Simulation summary

polar orthorhombic hafnium oxide (space group Pca21), O(i)–Ti(Hf), in its lowest form at each charge by HSE06 hybrid DFT (remark: not checked against measurements) → relaxation volume of the defect with charge -2, electron chemical potential at the VBM 5.6 Å³, V_rel (q = -2, EF = CBM) 2.8 Å³, biaxial strain coefficient of the formation energy ((001) plane, tensile strain positive) in charge state -2, Fermi energy at the valence-band maximum 23 meV/%, formation energy strain slope, uniaxial tension ∥ [100], q = -2, EF − E_VBM = 0 39 meV/%
aqueous reaction H2O + H8OSi4 (SMILES O[SiH]1[SiH2][SiH2][SiH2]1) → SiH(OH)2(SiH2SiH2SiH3), undissociated molecules at 1 mol/L in pure water, no explicit solvent by PBE0-D3(BJ)/SMD//B3LYP-D4 (remark: checked against only a few measurements) → reaction free energy at 25 °C -109.8 kJ/mol
gas-phase dissociative electron attachment e⁻ + dmp → (CH3)2NCH2CH2⁻ + CH2, parent molecule: 3-dimethylaminopropyl radical by B2GP-PLYP-D3(BJ)//ωB97X-D3(BJ) (remark: not checked against measurements) → 0 K thermochemical threshold energy 4.00 eV
amorphous In-Ga-Zn oxide (In:Ga:Zn = 2:1:2), O atom (bonded to 3 In and 1 Zn; 3.80 Å from the defect) at interstitial H (charge -1; as a hydroxyl; nearest metals Ga at 2.3 Å, In at 2.4 Å, In at 2.6 Å, Zn at 2.7 Å and In at 2.9 Å) by r2SCAN meta-GGA (remark: not checked against measurements; a learned potential made the glass; metals trap two of the electrons, and in HSE06 such forms are almost never as stable as charge +1; without the cell's charged background, about 0.2 eV higher per unit of positive charge; with the core hole its sign may differ) → initial-state O 1s core-level binding energy shift relative to the O average in the defect-free film -0.07 eV, initial-state chemical shift of the O 1s XPS binding energy from the same atom's defect-free value -0.12 eV
gas-phase DEA channel La(SiH3)Cl2 + e⁻ → LaCl2⁻ + SiH3 by CCSD(T)//ωB97X-D3(BJ) (remark: not checked against measurements) → 0 K thermochemical threshold energy 0.91 eV
bare monoclinic WO3(001), ordered monolayer of the thiol C11H24OS (R-SH → RS* + H*, R = 11-hydroxyundecyl, H* on a surface anion), 3.69 molecules per nm², 2 per cell by r2SCAN+rVV10 on rev-vdW-DF2 geometries (remark: this kind of calculation missed its lab check; such changes were mostly too negative; protons moved, so the layer isn't quite the equation's product) → work function shift relative to the uncoated surface, from the vacuum potential step in the absence of band bending -1.42 eV
Rh (rhodium) (space group Fm-3m), [010] step on the (100) surface, unreconstructed, one layer high by DFT (PBEsol) (remark: the same calculation in r2SCAN+rVV10 missed its lab check) → step energy ratio β/β_[011] (per unit length) 1.45, step formation energy β per unit length extrapolated to infinite terrace width from 5.7–13.2 Å wide terraces 123.3 meV/Å
amorphous multicomponent oxide with In, Ga and Zn cations in a mole ratio of 2:1:1, O atom (neighbours Ga at 1.81 Å (which has 3 O), In at 2.11 Å (5 O), In at 2.16 Å (7 O); 2.25 Å from the defect) at an O vacancy holding one H (charge 0; as H on metal; the missing O was bonded to 3 In and 1 Ga; nearest metals In at 1.8 Å, In at 2.4 Å, Ga at 2.5 Å, In at 3.5 Å and In at 3.6 Å) by LAK on r2SCAN geometries (remark: not checked against measurements; a learned potential made the glass; this form is never the stable one in HSE06) → ¹⁷O a_iso -42.7 MHz, principal ¹⁷O hyperfine coupling constant of smallest magnitude -26.7 MHz, principal ¹⁷O HFCC (middle in magnitude) -27.2 MHz, ¹⁷O HFC tensor principal value of greatest magnitude -74.2 MHz
hydrogen interstitial (H_i) in amorphous In-Zn oxide with In:Zn = 5:1, 174-atom sample no. 1 by HSE06 hybrid DFT (remark: a learned potential made the glass; not checked against measurements; the RPA puts such levels lower in energy) → (+1/-1) transition level below the conduction band minimum (most stable site for each charge state, hydride only for charge -1) -1.23 eV, CTL (+1/-1) depth from the CBM, most stable site at each charge -0.84 eV
OH⁻-induced splitting of Si(OH)3-SnH3 (SiGeSn model cluster) at its Si–Sn bond under aqueous conditions, 3 further explicit waters, etchant at 1 mol/L, associative path by ωB97M-V/SMD//B3LYP-D4 (remark: this method missed its lab check; the change with temperature is unreliable) → ΔG‡ at 80 °C (maximum rise in G from the reactants or any prior minimum) 50.7 kJ/mol, common logarithm of the transition-state theory (TST) rate per bond per second in 1 molar etchant at 80 °C 5.4
SiHMe3 adsorbed on bare Mo(110), coverage 0.89 per nm², reacted: split into SiC3H9 (on Mo) and H (on Mo), 1 Si-H bond opened by vdW-DF2 (remark: the same calculation in r2SCAN+rVV10 missed its lab check; other products may be lower) → reaction energy for chemisorption from the gas, with reaction at the surface (negative = exothermic) -0.80 eV
amorphous form of InGaZnO4, O atom (bonded to 1 In, 1 Ga and 1 Zn; 3.48 Å from the defect) at interstitial H (charge -1; as H on metal; nearest metals In at 1.9 Å, Ga at 2.0 Å, Zn at 2.6 Å, Ga at 3.1 Å and Zn at 3.4 Å) by HSE06 on r2SCAN geometries (remark: such values missed their lab check; a learned potential made the glass; usually not the lowest form at this charge; the sign means little, as η is near 1) → C_Q (e²qQ/h) of ¹⁷O 3.40 MHz
dissociative electron capture by RuS to give Ru + S⁻ in the gas phase by B2GP-PLYP-D3(BJ)//ωB97X-D3(BJ) (remark: not checked against measurements; an atom's spin-orbit lowering may be too small) → 0 K thermochemical threshold energy 2.08 eV
structurally rearranged model of a-Si3N4 with F and NH species, recoil ejection of NH from the surface, kick along the outward normal to the group NH as a whole, which has 2 N-Si bonds to the surface and whose N lies 0.68 Å below the highest atom, 1.16 nm² cell at 0 K, one trajectory after a recoil of 8.585 eV by r2SCAN molecular dynamics (remark: a learned potential made the glass) → Δz(NH, t = 5.41 fs) 0.53 Å, Δz(NH, t = 12.38 fs) 1.03 Å, Δz(NH, t = 25.77 fs) 1.54 Å, Δz(NH, t = 45.09 fs) 2.02 Å, Δz(NH, t = 74.13 fs) 2.52 Å, Δz(NH, t = 109.61 fs) 3.01 Å
the gas-phase dissociation Nb(NtBu)(OH)2 → Nb(NtBu)(OH) + OH by B2GP-PLYP-D3(BJ)//ωB97X-D3(BJ) (remark: not checked against measurements; a ground state's spin is unsure) → D_0 5.41 eV
fluorinated wurtzite ZnO (10-10) surface with an F coverage of 11.9 nm⁻², reaction Zn* + F* + SiBr4(g) → ZnBr* + SiFBr3(g) at a top Zn atom (originally bonded to 4 F and 1 O), 1.34 nm² cell by ωB97M-V//r2SCAN+rVV10 (remark: not checked against measurements; the surface is metastable, as it has a lower form) → reaction energy of the ligand uptake step -1.30 eV
polar orthorhombic (Pca21) HfO2 with Gd on 12.5% of the cation sites and Ta on 12.5% of the cation sites, stress-free, one quasi-random Hf24Gd4Ta4O64 cell, single domain, axis 1 the long one and 3 along the polarization as counted from fluorite by HSE06 hybrid DFT (remark: not checked against measurements) → second-order elastic constant C11 303 GPa, second-order elastic constant C22 390 GPa, second-order elastic constant C33 377 GPa, second-order elastic constant C23 124 GPa, second-order elastic constant C13 85 GPa, second-order elastic constant C12 118 GPa
monoclinic zirconia (space group P21/c), H(i)–F(i), charge +1, spin 1/2, about C1 symmetry, nucleus: Zr with 7 O at 2.06 to 2.27 Å, 3.06 Å from the atom with the most spin by DD-PBE0 on HSE06 geometries → quadrupolar coupling constant of ⁹¹Zr -23.4 MHz, local spin population from Voronoi analysis -0.006 electrons
Li13Sn5 (space group P-3m1), r2SCAN structure by r2SCAN + SOC + Boltzmann transport with a constant relaxation time (remark: the same calculation in r2SCAN missed its lab check on Hall coefficients for a constant mean free path; so anisotropic that a polycrystal's value can lie far from the mean) → ordinary Hall coefficient for B ∥ a and ωcτ ≪ 1 at 295 K (RH < 0 for electrons) 3.85 ×10⁻¹⁰ m³/C, ordinary Hall coefficient R0 in the low-field limit (T = 295 K, H ∥ c, negative for electrons) 2.70 ×10⁻¹⁰ m³/C, ordinary RH at 295 K (low-field limit, directional average, negative if electron-like) 3.47 ×10⁻¹⁰ m³/C
(111) face of germanium capped with hydrogen atoms, neutral C atom on Ge's site, 1.25 nm² cell by HSE06-D3(BJ)//r2SCAN+rVV10 (remark: r2SCAN+rVV10 missed its lab check) → segregation energy from the eighth atomic layer to the top atomic layer (negative if favourable) -1.34 eV, segregation energy from the eighth atomic layer to the second atomic layer (negative if favourable) -0.62 eV, segregation energy from the eighth atomic layer to the third atomic layer (negative if favourable) -0.27 eV, segregation energy from the eighth atomic layer to the fourth atomic layer (negative if favourable) -0.07 eV
SiF3CH3 on the (0001) surface of ruthenium by r2SCAN+rVV10//rev-vdW-DF2 (remark: the same calculation in rev-vdW-DF2 missed its lab check) → adsorbate binding energy (negative = attractive) -0.44 eV, formation energy with CH4(g), SiH4(g), HF(g) and H2(g) as reference species -4.56 eV
reaction SiCl3N(CH3)2* → SiCl2N(CH3)2* + Cl* on Si-terminated ZrSi2(021) (axes c < a < b) by harmonic transition-state theory on optB88-vdW//rev-vdW-DF2 (remark: the same calculation in rev-vdW-DF2 missed its lab check on barriers) → log10(k1/s⁻¹), forward step, T = 200 °C 7.3, log10(k1/s⁻¹), forward step, T = 300 °C 8.1, log10(k1/s⁻¹), forward step, T = 400 °C 8.8, log10 kb (s⁻¹ per site, unit coverages) at 300 °C -3.6, log10 of the reaction probability per incident gas molecule at 300 °C -2.7
the aqueous conversion of [Ca(NO3)(H2O)6]⁺ (distorted dodecahedral, singlet, ligand bound by 2 O) to [Ca(NO3)(H2O)7]⁺ (dodecahedral, singlet, ligand bound by 1 O), balanced by liquid water; ligand, in any protonation state: nitrate by r2SCAN-D4/SMD//B3LYP-D4 with no outer waters (remark: not checked against measurements) → ΔG° at 25 °C 7.3 kJ/mol
*Mo(NH2)F4 + *H → *Mo(NH2)F3 + *HF over Mo/N-terminated β-phase Mo2N(001) by harmonic transition-state theory on RPBE//rev-vdW-DF2 (remark: the barrier may be too low, as DFT didn't follow the whole path) → log10 of the forward rate coefficient in s⁻¹ per surface site at 200 °C, for unit coverages of the reactants -7.2, log10 of the forward rate coefficient in s⁻¹ per surface site at 300 °C, for unit coverages of the reactants -3.5, log10 of the forward rate coefficient in s⁻¹ per surface site at 400 °C, for unit coverages of the reactants -0.8, log10 kb (s⁻¹ per site, unit coverages) at 300 °C 6.1